DFT results

Q: What does r2SCAN+U, with HSE06's ε∞ give for pseudobrookite Fe2TiO5?
A: The highest Γ-point phonon frequency including LO–TO splitting is 847 cm^-1 and the largest principal refractive index is 2.29.